{"formula": "(010) orthorhombic copper aluminum sulfide surface", "sg": "#26", "case": "against: water", "xc": "band alignment (HSE06, as a correction to r²SCAN+rVV10)", "energy difference E_C − E(H⁺/H₂) at pH 7 (HSE06, vacuum scale) [eV]": 1.33, "HSE06 driving force for water oxidation at pH 7 [eV]": 0.56, "lesser of the H₂ and O₂ evolution margins in neutral water at the lowest-energy facet with the HSE06 hybrid functional [eV]": 0.56}
{"formula": "(11-20) trigonal YBiO2S surface", "sg": "#156", "case": "against: water", "xc": "band alignment (HSE06, as a correction to r²SCAN+rVV10)", "energy difference E_C − E(H⁺/H₂) at pH 7 (HSE06, vacuum scale) [eV]": 2.45, "HSE06 driving force for water oxidation at pH 7 [eV]": -0.36, "limiting margin by which the HSE06 band edges straddle the water redox potentials at pH 7 [eV]": -0.36}